C40H24CuN6O6 [#2] | HSE06 hybrid DFT | maximum magnitude of the atomic-sphere moment μ(Cu): 0.71 μB
WNbTa2 [#225] | r2SCAN meta-GGA | number of electrons in occupied 5d states per Ta atom: 4.0 | occupied Ta 5d band center relative to the Fermi level: -1.86 eV | number of electrons in occupied 4d states per Nb atom: 4.3 | occupied Nb 4d band center relative to the Fermi level: -1.81 eV | number of electrons in occupied 5d states per W atom: 5.0 | occupied W 5d band center relative to the Fermi level: -1.92 eV
C5H10N2O2 [#14] | r2SCAN+rVV10 | modulus of rigidity (G): 6.1 GPa | Young modulus: 16.2 GPa | Poisson's ratio σ: 0.32 | ρ_calc: 1.33 g/cm^3 | bulk modulus −V(∂P/∂V): 14.8 GPa | A^U: 8.7
Bi3CuNd5 [#193] | r2SCAN+rVV10 | Cu site magnetic moment without 4f moments: 0.07 μB
BiAuPd6 [#225] | r2SCAN meta-GGA | ħω_p: 2.83 eV | √⟨v_F²⟩: 2.90 ×10⁵ m/s | λ × ρ_0: 20.8 ×10⁻¹⁶ Ω m²
TiNa2OS2 [#14] | r2SCAN meta-GGA | electron band mass: 7.10 m_e
ZnAg2Sc [#119] | r2SCAN meta-GGA | reflectance at 450 nm: 43 % | reflectance at 550 nm: 53 % | reflectance at 633 nm: 59 % | reflectance at 650 nm: 60 %
SnMgK2Br6 [#14] | r2SCAN+rVV10 | calculated smallest same-k valence-to-conduction gap with SOC: 3.23 eV
CuRhLa2 [#38] | r2SCAN meta-GGA | λ_dip (reflectance): 410 nm | dip reflectance: 48 %
MnCr3Nb2 [#166] | r2SCAN meta-GGA | absorptive part of the interband relative permittivity at 0.5 eV: 61 | absorptive part of the interband relative permittivity at 0.75 eV: 52 | absorptive part of the interband relative permittivity at 1 eV: 42 | absorptive part of the interband relative permittivity at 1.25 eV: 36 | absorptive part of the interband relative permittivity at 1.5 eV: 37 | absorptive part of the interband relative permittivity at 2 eV: 37
PdLaAs [#194] | r2SCAN meta-GGA | avg. Bader vol. (La): 21.4 Å3 | avg. Bader vol. (Pd): 21.7 Å3 | avg. Bader vol. (As): 24.2 Å3
LaIrCuSi2 [I-4m2] | r2SCAN meta-GGA | real relative permittivity (n² − k²) at 633 nm: 0.52 | imaginary part of the relative permittivity at 633 nm: 12
CoMnGe [#46] | r2SCAN meta-GGA | number of electrons in occupied 3d states per Mn atom: 5.7 | occupied Mn 3d band center relative to the Fermi level: -3.12 eV | number of electrons in occupied 3d states per Co atom: 8.0 | occupied Co 3d band center relative to the Fermi level: -2.28 eV | number of electrons in occupied 4s states per Ge atom: 1.5 | occupied Ge 4s band center relative to the Fermi level: -10.01 eV
GaVHf [#139] | r2SCAN meta-GGA | number of electrons in occupied 5d states per Hf atom: 3.0 | occupied Hf 5d band center relative to the Fermi level: -1.71 eV | number of electrons in occupied 3d states per V atom: 3.9 | occupied V 3d band center relative to the Fermi level: -1.57 eV | number of electrons in occupied 4s states per Ga atom: 1.1 | occupied Ga 4s band center relative to the Fermi level: -6.88 eV
Ca3CoC3N3 [#176] | r2SCAN meta-GGA | m_e* (DOS): 0.93 m_e | electron effective density of states (Nc) at 300 K: 2.2e+19 cm^-3 | energy separation to the next conduction band: 0.66 eV | m_h: 4.0 m_e | valence-band density-of-states effective mass: 13 m_e | effective density of states in the valence band at 300 K: 1.1e+21 cm^-3
Pd15In4Bi [P4/mmm] | r2SCAN meta-GGA | calculated VBM–CBM gap: 0.0 eV
Sn6Mg3Y [#11] | r2SCAN meta-GGA | resistivity–mean free path product along the worst axis: 72.0 ×10⁻¹⁶ Ω m²
AgSrSBr [#166] | r2SCAN+rVV10 | average partial charge on silver by Bader partitioning: 0.35 e | average partial charge on strontium by Bader partitioning: 1.54 e | average partial charge on sulfur by Bader partitioning: -1.11 e | average partial charge on bromine by Bader partitioning: -0.78 e
YSrSi3 [#63] | r2SCAN meta-GGA | avg. Bader vol. (Sr): 18.4 Å3 | avg. Bader vol. (Y): 17.5 Å3 | avg. Bader vol. (Si): 24.9 Å3
MgPt3S6O24 [#146] | r2SCAN meta-GGA | total magnetic moment per atom: 0.1 μ_B/atom
GaHf2N [#160] | r2SCAN meta-GGA | average partial charge on hafnium by Bader partitioning: 1.50 e | average partial charge on gallium by Bader partitioning: -1.03 e | average partial charge on nitrogen by Bader partitioning: -1.97 e
Zn2Au6Ni [#12] | r2SCAN meta-GGA | density of electronic states at ε_F: 0.30 per eV per atom
Cd3O2Cl2 [#14] | r2SCAN + spin-orbit coupling | spin splitting ΔE_VB: 0.00 meV | coefficient α of the SOC-induced valence-band spin splitting: 0.00 eV Å | conduction-electron spin splitting: 0.00 meV | spin-splitting coefficient α_CB: 0.00 eV Å
CdNi2Pr2 [#127] | r2SCAN meta-GGA | distance between nearest nickel atoms: 2.42 angstrom | minimum Pr–Ni interatomic distance: 2.93 angstrom | minimum Ni–Cd interatomic distance: 3.03 angstrom